AgRhF4 in P2_1/c, neutral native F interstitial (F_i), 24-atom cell, from the pure elements | WC (remark: doubtful: it includes the strain energy of another functional's geometry) | energy of formation: -0.30 eV
Sc5Sb4Se in Immm, neutral Se antisite on the Sb site (Se_Sb) (site 2 of 2), 30-atom cell, from the pure elements | r2SCAN | energy of formation: -1.32 eV
Y2Ir4GaGe3 in P-4m2, neutral Ga-on-Y antisite, 30-atom cell, from the pure elements | SevenNet-l3i5 (machine-learned potential) | energy of formation: 3.08 eV
TiSn2PtSe8 in P1, neutral Sn antisite on the Se site (Sn_Se) (site 3 of 8), 24-atom cell, from the pure elements | vdW-DF2 (remark: doubtful: it includes the strain energy of another functional's geometry) | energy of formation: 0.60 eV
Au2In6Sn in P-3m1, neutral missing Sn atom (v_Sn), 36-atom cell, from the pure elements | HSE06 (remark: doubtful: it includes the strain energy of another functional's geometry) | energy of formation: 0.52 eV
VMoC in P3m1, neutral missing vanadium atom (Va_V), 27-atom cell, from the pure elements | vdW-DF-cx (remark: doubtful: it includes the strain energy of another functional's geometry) | energy of formation: 4.42 eV
AlSnS2 in R-3m, neutral Al antisite on the Sn site (Al_Sn), 28-atom cell, from the pure elements | optB86b-vdW (remark: doubtful: it includes the strain energy of another functional's geometry) | energy of formation: 0.33 eV
InAl5As6 in P1, neutral interstitial O atom (O_i), 36-atom cell, from the pure elements | HSE06 (remark: doubtful: it includes the strain energy of another functional's geometry) | energy of formation: -1.56 eV
BaAu2SnSb in I-4m2, neutral Sb vacancy, 25-atom cell, from the pure elements | optB88-vdW (remark: doubtful: it includes the strain energy of another functional's geometry) | energy of formation: 0.57 eV
ordered Ta0.75Nb0.25W2 in P3m1, neutral Nb antisite on the Ta site (Nb_Ta) (next to 8 W), 36-atom cell, from the pure elements | PBEsol | energy of formation: 0.08 eV
InSbGeTe4 in R3m, neutral Sb antisite on the Te site (Sb_Te) (next to 3 Ge and 3 Sb), 28-atom cell, from the pure elements | r2SCAN (remark: doubtful: it includes the strain energy of another functional's geometry) | energy of formation: 0.69 eV
In2Ga5As2Sb5 in Imm2, neutral missing Ga atom (v_Ga) (site 2 of 3), 28-atom cell, from the pure elements | PBEsol (remark: doubtful) | energy of formation: 2.37 eV
Ga7As5Sb2 in Imm2, neutral Sb antisite on the As site (Sb_As) (site 3 of 3), 28-atom cell, from the pure elements | PBEsol | energy of formation: 0.46 eV
Nb5Au2 in I4/mmm, neutral missing Au atom (v_Au), 35-atom cell, Nb-rich | HSE06 (remark: doubtful: it includes the strain energy of another functional's geometry) | energy of formation: 1.42 eV
Ta3Mo5 in I4mm, neutral missing Ta atom (v_Ta) (next to 8 Mo and 6 Ta), 32-atom cell, Mo-rich | HSE06 (remark: doubtful: it includes the strain energy of another functional's geometry) | energy of formation: 4.60 eV
Ba2AuO2Cl in R-3m, neutral missing O atom (v_O), 42-atom cell, from the pure elements | HSE06 (remark: doubtful: it includes the strain energy of another functional's geometry) | energy of formation: 3.65 eV
TaNbO5 in C2, neutral O vacancy (site 1 of 6), 28-atom cell, from the pure elements | HSE06 (remark: doubtful: it includes the strain energy of another functional's geometry) | energy of formation: 6.68 eV
ordered Sn0.375Si0.625 in P-4m2, neutral missing Si atom (v_Si) (next to 2 Si and 2 Sn), 32-atom cell, Sn-rich | HSE06 (remark: doubtful: it includes the strain energy of another functional's geometry) | energy of formation: 2.99 eV
Ga6P3AsSb2 in P3m1, neutral Ga vacancy (site 4 of 6), 36-atom cell, from the pure elements | PBEsol (remark: doubtful) | energy of formation: 3.68 eV
Rb2ZnPo2 in Ibam, neutral missing Po atom (v_Po), 30-atom cell, from the pure elements | LDA (remark: doubtful: it includes the strain energy of another functional's geometry) | energy of formation: 2.24 eV
ordered In0.125Ga0.875P0.875As0.125 in Cm, neutral Ga antisite on the P site (Ga_P) (site 1 of 4), 32-atom cell, from the pure elements | LDA (remark: doubtful: it includes the strain energy of another functional's geometry) | energy of formation: 2.36 eV
ordered In0.25Ga0.5Al0.25Se in P3m1, neutral Ga antisite on the In site (Ga_In) (next to 1 Ga and 3 Se), 48-atom cell, from the pure elements | r2SCAN+rVV10 (remark: doubtful: it includes the strain energy of another functional's geometry) | energy of formation: -0.20 eV
tantalum carbide in I4/mmm, neutral interstitial N atom (N_i), under -1.6% of biaxial strain in the (001) plane, 32-atom cell, C-rich | PBEsol | energy of formation: 4.44 eV
ScTiIr in P31m, neutral Ir vacancy (9-fold site), 27-atom cell, from the pure elements | rev-vdW-DF2 (remark: doubtful: it includes the strain energy of another functional's geometry) | energy of formation: 4.26 eV
V2CS in R-3m, neutral missing S atom (Va_S), 28-atom cell, from the pure elements | r2SCAN+D3(BJ) | energy of formation: 2.57 eV
Ti5Al2CN2 in R-3m, neutral N antisite on the C site (N_C), 40-atom cell, from the pure elements | PBEsol | energy of formation: -2.25 eV
YAu2Al2 in I4/mmm, neutral missing Y atom (v_Y), 25-atom cell, from the pure elements | MACE-MPA-0 (machine-learned potential) | energy of formation: 3.51 eV
Bi3InTe6 in Cmc2_1, neutral interstitial H atom (H_i), 40-atom cell, from the pure elements | PET-OMat-S (machine-learned potential) | energy of formation: 0.33 eV
GaAlNP in P3m1, neutral P-on-N antisite, 36-atom cell, from the pure elements | PBEsol | energy of formation: 0.10 eV
YTaCo4B4 in P4/mmm, neutral missing Co atom (v_Co), 40-atom cell, from the pure elements | OFR2 (remark: doubtful: it includes the strain energy of another functional's geometry) | energy of formation: 2.87 eV
ordered In0.4Ga0.6P0.8Sb0.2 in P1, neutral missing In atom (v_In) (site 1 of 2), 30-atom cell, from the pure elements | AM05 (remark: doubtful: it includes the strain energy of another functional's geometry) | energy of formation: 3.50 eV
ordered In0.5Ga0.5Se0.875Te0.125 in Pm, neutral Ga antisite on the In site (Ga_In) (site 1 of 4), 32-atom cell, from the pure elements | MACE-MPA-0+D3(BJ) (machine-learned potential) | energy of formation: -0.19 eV